Calculated properties

zirconium disulfide (ZrS2) [R-3m] (at 300 K) was studied in r²SCAN+rVV10, where its phonon thermal conductivity equals 11 W m-1 K-1, its lattice contribution to thermal conductivity in the isotopically pure limit equals 11 W m-1 K-1, its lattice thermal conductivity at a grain size of 100 nm equals 5.9 W m-1 K-1, its lattice thermal diffusivity (D_lat) equals 6.9 mm²/s, its C_V/V equals 1.60 MJ/(m³ K) and its anharmonic phonon line width in % of frequency (heat-capacity-weighted average) equals 5.0. Experimentally, ZrS2 (P-3m1) has a thermal conductivity of 2.22 W/(m K). Within HSE06 + SOC, hole-type charge carriers in ullmannite-type BiIrSe is found to have a Seebeck coefficient S at T = 600 K and doping concentration 1e+18 cm⁻³ of 608 μV K⁻¹, a Seebeck coefficient S at T = 600 K and doping concentration 1e+19 cm⁻³ of 411 μV K⁻¹, a Seebeck coefficient S at T = 600 K and doping concentration 1e+20 cm⁻³ of 221 μV K⁻¹ and a Seebeck coefficient S at T = 600 K and doping concentration 1e+21 cm⁻³ of 73 μV K⁻¹.